Simulation summary

compound, space group, case, theory, surface energy [J m-2]
tetragonal Al₂PAs(110) surface, I4̄2d, 3.9 Å thick, r2SCAN, 0.75